WC run on Hf3Ta2WN6 [P3m1] finished: near-Fermi-level density of states (DOS, window half-width ≈ 0.4 eV) = 0.325 states/eV per atom
DFT-r2SCAN run on Mn3Fe2Pd2 [R3m], in the Mn3Fe2Co2 lattice finished: calculated E_g = 0.0 eV
DFT (LDA) run on Ni2AgAl5 [Imm2] finished: near-Fermi-level density of states (DOS, window half-width ≈ 0.2 eV) = 0.426 states/eV per atom
DFT-PBEsol run on Y6PdIn2 [P-62m] finished: near-Fermi-level density of states (DOS, window half-width ≈ 0.2 eV) = 1.475 states/eV per atom
MS-PBEl run on Y2Ni2Ga3 [C2/m] finished: near-Fermi-level density of states (DOS, window half-width ≈ 0.2 eV) = 0.701 states/eV per atom
DFT-PBEsol run on ordered AlAs0.75Sb0.25 [P-4m2] finished: aggregate shear-wave velocity V_S = 3.051 km s⁻¹, θ_D from the mean sound velocity = 348.5 K
DFT-PBEsol run on Ni7Sn [Fm-3m], at 4.5 GPa finished: length of lattice vector a = 7.107 Å, mass density = 9.800 g/cm³, mean nearest-neighbor separation = 2.513 Å, shortest Sn–X distance (X in the first shell) = 2.513 Å, longest Sn–neighbour distance in the first coordination sphere = 2.513 Å, volume change = -2.091 %
Stillinger-Weber (force field) run on ordered Cd0.8Zn0.2S [I-4m2], (001) in-plane biaxial strain of -2.4% finished: elastic strain energy = 11.00 meV/atom, ⟨σ_∥⟩ (tension positive) = -3.190 GPa
DFT (LDA) run on Ru2Ni2Ge3Si [Pm] (remark: doubtful: it includes the strain energy of another functional's geometry) finished: E_f = -0.4 eV atom⁻¹
DFT-PBEsol run on SrAgGe3 [I4mm] finished: E_f = -0.3 eV atom⁻¹
AM05 run on Sn2N2Se [P6_3/mmc] finished: near-Fermi-level density of states (DOS, window half-width ≈ 0.2 eV) = 0.194 states/eV per atom
DFT-r2SCAN run on Li2HfSSe2 [C2/m] finished: average Li-site bond length (7 nearest neighbors) = 2.904 Å